First-principles data

According to DFT (LDA), Mg2Zn8Se2Te3S5 (Pm, no. 6) (remark: doubtful: it includes the strain energy of another functional's geometry) has a MgZn4SeTe4–MgZn4SeS4 mixing energy (R3m endmembers as reference) of 6.487 meV per atom.

At the DFT-HSE06 level, Mg2Zn8Se2TeS7 (Pm, no. 6) (remark: doubtful: it includes the strain energy of another functional's geometry) shows a MgZn4SeTe4–MgZn4SeS4 mixing energy (R3m endmembers as reference) of 9.944 meV per atom.